{"compound": "CsCl-type PdAl", "system": "hafnium atom occupying a palladium lattice site (Hf_Pd), 12.5% Hf", "method": "BEEF-vdW", "density of electronic states g(E) within roughly 0.4 eV on either side of the Fermi level [states/eV per atom]": 0.331}
{"compound": "ScPt5P", "space_group": "P4/mmm", "system": "neutral Pt vacancy (12-fold site), 28-atom cell", "method": "DFT (LDA)", "density of electronic states g(E) within roughly 0.4 eV on either side of the Fermi level [states/eV per atom]": 0.257}
{"compound": "Mg4Pt4Zn3In", "space_group": "P-43m", "method": "HISS", "remark": "doubtful", "density of electronic states g(E) within roughly 0.4 eV on either side of the Fermi level [states/eV per atom]": 0.335, "mixing enthalpy with respect to F-43m MgPtIn and F-43m MgPtZn [meV per atom]": 20.26}
{"compound": "TiWMo2Si8", "space_group": "P4/mmm", "method": "DFT-HSE06", "density of electronic states g(E) within roughly 0.4 eV on either side of the Fermi level [states/eV per atom]": 0.163}
{"compound": "TiTa2Si2", "space_group": "P4/mbm", "method": "AM05", "density of electronic states g(E) within roughly 0.4 eV on either side of the Fermi level [states/eV per atom]": 0.361}
{"compound": "AuAg15In4", "space_group": "P4/mmm", "system": "neutral antisite gold on the indium sublattice (Au_In) (site 1 of 2), 40-atom cell", "method": "DFT-PBEsol", "density of electronic states g(E) within roughly 0.4 eV on either side of the Fermi level [states/eV per atom]": 0.288}
{"compound": "Y2V2O7", "space_group": "Fd-3m", "system": "indium atom occupying a vanadium lattice site (In_V), 1 in 8", "method": "DFT (LDA)", "density of electronic states g(E) within roughly 0.4 eV on either side of the Fermi level [states/eV per atom]": 0.431, "spin polarization around the Fermi energy [%]": 93.32, "net μ_spin per cell [Bohr magnetons]": 5.981, "maximum spin magnetic moment on a single atom [Bohr magnetons]": 0.941}
{"compound": "Hf2Zr16Zn3N3", "space_group": "P1", "system": "close pair", "method": "DFT-PBEsol", "density of electronic states g(E) within roughly 0.4 eV on either side of the Fermi level [states/eV per atom]": 0.847, "energy change ΔE on forming the pair from isolated defects [eV]": -0.028}
{"compound": "BaZn6Si2", "space_group": "P4/mmm", "system": "silver atom occupying a zinc lattice site (Ag_Zn) (12-fold site), 1 in 24", "method": "DFT-PBEsol", "remark": "doubtful", "density of electronic states g(E) within roughly 0.4 eV on either side of the Fermi level [states/eV per atom]": 0.243}
{"compound": "CaLaPt4", "space_group": "F-43m", "system": "neutral calcium vacancy defect (Vac_Ca), 24-atom cell", "method": "MS1", "density of electronic states g(E) within roughly 0.4 eV on either side of the Fermi level [states/eV per atom]": 0.587}
{"compound": "La2Rh3Zn", "space_group": "R-3m", "system": "copper atom occupying a zinc lattice site (Cu_Zn), 1 in 4", "method": "mTASK", "density of electronic states g(E) within roughly 0.4 eV on either side of the Fermi level [states/eV per atom]": 0.428}
{"compound": "Pt7Cu5", "space_group": "Pmm2", "system": "cobalt atom occupying a platinum lattice site (Co_Pt) (site 5 of 5), 7.14% Co", "method": "DFT-PBEsol", "density of electronic states g(E) within roughly 0.4 eV on either side of the Fermi level [states/eV per atom]": 0.787, "spin polarization around the Fermi energy [%]": -15.05, "net μ_spin per cell [Bohr magnetons]": 2.409, "maximum spin magnetic moment on a single atom [Bohr magnetons]": 1.866}
{"compound": "Sn4As3S", "space_group": "Cmmm", "system": "neutral arsenic vacancy defect (Vac_As) (site 1 of 2), 32-atom cell", "method": "DFT-r2SCAN", "density of electronic states g(E) within roughly 0.4 eV on either side of the Fermi level [states/eV per atom]": 0.346}
{"compound": "HgBiAs", "space_group": "P3m1", "system": "neutral antisite bismuth on the arsenic sublattice (Bi_As), 27-atom cell", "method": "DFT-r2SCAN", "density of electronic states g(E) within roughly 0.4 eV on either side of the Fermi level [states/eV per atom]": 0.227}
{"compound": "Sr2Al7Si", "space_group": "P-4m2", "system": "neutral aluminum vacancy defect (Vac_Al) (site 4 of 5), 40-atom cell", "method": "DFT-HSE06", "density of electronic states g(E) within roughly 0.4 eV on either side of the Fermi level [states/eV per atom]": 0.258}
{"compound": "Ti2Ga5", "space_group": "P4/mbm", "system": "neutral antisite gallium on the titanium sublattice (Ga_Ti), 42-atom cell", "method": "DFT-r2SCAN", "density of electronic states g(E) within roughly 0.4 eV on either side of the Fermi level [states/eV per atom]": 0.476}